Calculated properties

(110) Y3RhPd2InSn2 surface (Amm2), 3.6 Å film / r2SCAN+SOC / vacuum work function 3.30 eV
V5Sn (Cmmm) / DFT-PBEsol / ΔEf -0.05 eV per atom